DFT results

trigonal Sc-Pd-Ag-Ga compound ScPd<sub>2</sub>AgGa<sub>2</sub> in P-3m1, trigonal
functional: PET-OMat-S (machine-learned potential)
lowest optical-branch frequency at the BZ center (negative for an imaginary mode): 56.42 1/cm

AgInSe2 in R-3m
functional: MACE-MPA-0 (machine-learned potential)
lowest optical-branch frequency at the BZ center (negative for an imaginary mode): 47.43 1/cm

monoclinic Ni-Cu compound NiCu<sub>2</sub> in C2/m, monoclinic
functional: GGA-PBEsol
lowest optical-branch frequency at the BZ center (negative for an imaginary mode): 159.0 1/cm

monoclinic AgCNS
functional: GGA-PBEsol
lowest optical-branch frequency at the BZ center (negative for an imaginary mode): 29.20 1/cm
mean clamped-ion dielectric constant: 5.064
polarization-averaged long-wavelength refractive index: 2.250